formula, system, functional, remark, result
amorphous Si3N4 with 4.3 NH2 and 4.3 NH per nm², "reaction [C2H2N3]* + MoCl5 → Cl* + [C2H2N3]MoCl4 at a full inhibitor layer of 1,2,4-triazole (bound by triazole + NH2* → C2H2N3* + NH3; 3.4 per nm²), 1.16 nm² cell", rev-vdW-DF2//r²SCAN+rVV10, "not checked against measurements; from a constrained structure, not a true saddle; its edge-sharing tetrahedra may be unusually reactive; one patch of a glass that a learned potential made; the slab has a lower form", transition-state energy relative to the separated reactants 1.00 eV; surface reaction barrier starting from the adsorbed state 2.38 eV
amorphous Al2O3 with 7.2 OH per nm², "reaction O-H* + Ru(EtCp)2 → O-Ru(EtCp)* + EtCpH (Ru(EtCp)2 = bis(ethylcyclopentadienyl)ruthenium) at a full inhibitor layer of acetic acid (bound by AcOH + OH* → C2H3O2* + H2O; 5.4 per nm²), 1.11 nm² cell", r²SCAN+rVV10, "not checked against measurements; from a constrained structure, not a true saddle; one patch of a glass that a learned potential made; the reference layer relaxed to a lower form; the slab has a lower form", "transition-state energy relative to the separated reactants 5.45 eV; ΔE_TS = E_TS(with inhibitor) − E_TS(without inhibitor), best site on each surface 4.59 eV"
bare Ru(0001), "reaction [C2H2N3]H* + HfCp(NMe2)3 → [C2H2N3]Hf(C5H5)(NMe2)2* + HNMe2 (HfCp(NMe2)3 = (cyclopentadienyl)tris(dimethylamido)hafnium) at a full inhibitor layer of 1,2,4-triazole (bound by triazole → C2H3N3*; 3.8 per nm²), 1.57 nm² cell", rev-vdW-DF2//r²SCAN+rVV10, not checked against measurements, "transition-state energy relative to the separated reactants 0.96 eV; surface reaction barrier starting from the adsorbed state 1.72 eV; reaction energy to the adsorbed products, relative to the separated reactants 0.25 eV; reaction energy to the fully separated products, referenced to the separated reactants 0.64 eV"
bare (111) face of copper, "reaction [I]* + HfCp(NMe2)3 → NMe2* + [I]Hf(C5H5)(NMe2)2 (HfCp(NMe2)3 = (cyclopentadienyl)tris(dimethylamido)hafnium) at a full inhibitor layer of iodoethane (bound by EtI → C2H5* + I*; 2.7 per nm²), slab cell with a surface area of 1.48 nm²", rev-vdW-DF2//r²SCAN+rVV10, "not checked against measurements; from a constrained structure, not a true saddle", transition-state energy relative to the separated reactants 1.35 eV; surface reaction barrier starting from the adsorbed state 2.04 eV
HfO2 in the amorphous state, "reaction Hf-O + NH3 → Hf-NH2 + H-O of one molecule with one Hf-O bond, attack at Hf 7-fold coordinated by O, leaving O 2-fold coordinated by Hf with a 113° bond angle, one 1.92 Å bond chosen for low TS and product energies", PBE0-D3(BJ) on r²SCAN+rVV10 geometries, "barely checked against measurements; a learned potential made the glass; other bonds change too; probably about 0.2 eV too low, to judge by coupled cluster on molecules; the search is unsure in glasses with a metal; the attacked bond doesn't fully break", TS energy (relative to the isolated molecule and bare glass) 0.00 eV
phosphosilicate glass (PSG) with P:Si = 1:8 (Si32P4O74 model), "reaction P-O + HF → P-F + H-O of one molecule with one P-O bond, one typical scissile bond of 1.57 Å, first coordination shell of the attacked P: 4 O, of the leaving O: 1 P and 1 Si subtending 132°", rev-vdW-DF2 on r²SCAN+rVV10 geometries, "barely checked against measurements; the glass is a bond-switching model; other bonds change too; probably about 0.2 eV too low, to judge by coupled cluster on molecules; the highest of 2 saddles; the H passes by way of another atom; a higher saddle may lie on the way", TS energy (relative to the isolated molecule and bare glass) 0.95 eV; activation energy relative to the molecule's lowest-energy state next to the bond 1.13 eV
Cu2O(100) with 5.6 bridging OH per nm² (a model of copper's native oxide), "reaction O-H* + HfCl4 → O-HfCl3* + HCl at a full inhibitor layer of aniline (bound by aniline + OH* → C6H6N* + H2O; 4.2 per nm²), less one molecule per cell,, 1.43 nm² cell", rev-vdW-DF2//r²SCAN+rVV10, not checked against measurements, "transition-state energy relative to the separated reactants -0.24 eV; surface reaction barrier starting from the adsorbed state 0.72 eV; ΔE_TS = E_TS(with inhibitor) − E_TS(without inhibitor), best site on each surface 0.28 eV; reaction energy to the adsorbed products, relative to the separated reactants -0.44 eV; reaction energy to the fully separated products, referenced to the separated reactants -0.35 eV"
bare (110) face of tungsten, "reaction MoOCl4 → MoOCl3* + Cl* at a full inhibitor layer of acetylacetone (enol) (bound by Hacac → C5H7O2* + ½ H2; 2.7 per nm²), less one molecule per cell,, slab cell with a surface area of 1.48 nm²", rev-vdW-DF2//r²SCAN+rVV10, not checked against measurements, transition-state energy relative to the separated reactants -4.39 eV; surface reaction barrier starting from the adsorbed state 1.03 eV
α-quartz SiO2(0001) with 9.7 geminal silanols per nm², "etch step (*O)SiCl3 + HCl(g) + H2O(g) → *OH + H2O(g) + SiCl4(g) (HCl breaking the last Si-O back bond, with H2O as the proton's relay; once the site has reacted with 1 HCl), 1.44 nm² cell", HSE06-D3(BJ)//r²SCAN+rVV10, r2SCAN+rVV10 missed its lab check on barriers, "transition-state energy relative to the separated reactants 0.38 eV; reverse activation energy from an intermediate 1.77 eV; overall activation energy (maximum energy rise from any state to any later state, desorption included) 1.46 eV"
amorphous Hf2Si2O5N2, "reaction Si-O + H2O → Si-OH + H-O of one molecule with one Si-O bond, at one 1.62 Å bond picked for a low transition state and for a low product, with the attacked Si bonded to 3 O and 1 N, and the leaving O to 2 Si at an angle of 132° to the bond", r²SCAN on r²SCAN+rVV10 geometries, "barely checked against measurements; a learned potential made the glass; other bonds change too; probably about 0.2 eV too low, to judge by coupled cluster on molecules; the search is unsure in glasses with a metal; includes a lasting rearrangement of the glass", TS energy (relative to the isolated molecule and bare glass) 0.48 eV
amorphous Ta2O5 with 4.7×10¹⁴ OH/cm², "reaction O-[C4H12NSi]* + Ru(EtCp)2 → O-Ru(EtCp)* + [C4H12NSi]EtCp (Ru(EtCp)2 = bis(ethylcyclopentadienyl)ruthenium) at a full inhibitor layer of bis(dimethylamino)dimethylsilane (bound by SiMe2(NMe2)2 + H* → SiC4H12N* + C2H7N; 3.1 per nm²), less one molecule per cell,, slab cell with a surface area of 1.27 nm²", HSE06-D3(BJ)//r²SCAN+rVV10, "not checked against measurements; from a constrained structure, not a true saddle; one patch of a glass that a learned potential made; the slab has a lower form", transition-state energy relative to the separated reactants 4.41 eV; surface reaction barrier starting from the adsorbed state 5.22 eV
bare (110) face of molybdenum, "reaction AcOH → C2H3O2* + H* (by C-H scission; AcOH = acetic acid), slab cell with a surface area of 1.12 nm²", r²SCAN+rVV10, this method missed its lab check on barriers, transition-state energy relative to the separated reactants -1.24 eV
"clean Si(001)-2×1, with one As atom in the nearest like top site that isn't bonded to the site", "reaction PH3(g) → PH2* + H* (dissociative adsorption) at the two atoms of one dimer (bare Si and bare Si), 2.36 nm² cell", HSE06-D3(BJ)//r²SCAN+rVV10, r2SCAN+rVV10 missed its lab check on barriers, transition-state energy relative to the separated reactants -0.61 eV; barrier for the reverse reaction 1.87 eV
carbon-doped oxide (SiCOH) with one CH3 for every three Si (amorphous Si30C10O55H30 model), "reaction Si-O + HF → Si-F + H-O of one molecule with one Si-O bond, typical-bond average, N = 3", PBE0-D3(BJ) on r²SCAN+rVV10 geometries, "barely checked against measurements; the glass is a bond-switching model; probably about 0.2 eV too low, to judge by coupled cluster on molecules; at some sites a higher saddle may lie on the way", TS energy (relative to the isolated molecule and bare glass) 1.12 eV; activation energy relative to the molecule's lowest-energy state next to the bond 1.49 eV
"Si(100)(2×1)-Cl, one Cl atop each dimer atom", "etch step (*Ge)SiCl3 + Cl(g) → *Ge• + SiCl4(g) (Cl• breaking the last Si-Ge back bond, from the Si side; once the site has reacted with 2 Cl2; Ge in place of three of the site's Si neighbours), A = 1.18 nm² per surface cell", rev-vdW-DF2//r²SCAN+rVV10, r2SCAN+rVV10 missed its lab check on barriers; a lower path may exist; includes the strain of a crowded layer; semilocal DFT tends to lower or remove radicals' barriers; without the halogen atom's spin-orbit coupling, transition-state energy relative to the separated reactants -0.11 eV
clean TiN(100), "reaction HfCl4 → HfCl3* + Cl* at a full inhibitor layer of aniline (bound by aniline → C6H6N* + ½ H2; 4.5 per nm²), less one molecule per cell,, slab cell with a surface area of 1.78 nm²", rev-vdW-DF2//r²SCAN+rVV10, "not checked against measurements; from a constrained structure, not a true saddle; the top may be a constrained point on the way into the layer", "transition-state energy relative to the separated reactants -0.03 eV; ΔE_TS = E_TS(with inhibitor) − E_TS(without inhibitor), best site on each surface 1.64 eV"
borophosphosilicate glass with three B and two P to 14 Si (modelled as Si28B6P4O75), "reaction P-O + H2 → P-H + H-O of one molecule with one P-O bond, at one 1.58 Å bond picked for a low transition state, with the attacked P bonded to 4 O, and the leaving O to 1 P and 1 Si at an angle of 122° to the bond", PBE0-D3(BJ) on r²SCAN+rVV10 geometries, "barely checked against measurements; the glass is a bond-switching model; probably about 0.2 eV too low, to judge by coupled cluster on molecules; the highest of 3 saddles; the H passes by way of another atom; a higher saddle may lie on the way", TS energy (relative to the isolated molecule and bare glass) 0.91 eV; activation energy relative to the molecule's lowest-energy state next to the bond 0.98 eV
clean (001) surface of C54-TiSi2, "reaction MoCl5 → MoCl4* + Cl* at a full inhibitor layer of aniline (bound by aniline → C6H6N* + H*; 4.5 per nm²), slab cell with a surface area of 1.57 nm²", rev-vdW-DF2//r²SCAN+rVV10, "not checked against measurements; from a constrained structure, not a true saddle; its electronic state is in doubt; other bonds change too; the inhibitors move aside, over an unknown barrier; the slab has a lower form; the top may be a constrained point on the way into the layer", "transition-state energy relative to the separated reactants 1.70 eV; ΔE_TS = E_TS(with inhibitor) − E_TS(without inhibitor), best site on each surface 8.50 eV"
OH-covered wurtzite CoO(0001) (5.7 bridging OH/nm²) as a model for the native oxide on Co, "reaction [C5H7O2]* + Ru(tmm)(CO)3 → [C5H7O2]Ru(tmm)(CO)2* + CO (Ru(tmm)(CO)3 = tricarbonyl(trimethylenemethane)ruthenium) at a full inhibitor layer of acetylacetone (enol) (bound by Hacac + OH* → C5H7O2* + H2O; 2.8 per nm²), slab cell with a surface area of 1.40 nm²", r²SCAN+rVV10, "not checked against measurements; from a constrained structure, not a true saddle; other bonds change too", transition-state energy relative to the separated reactants 4.00 eV; surface reaction barrier starting from the adsorbed state 4.60 eV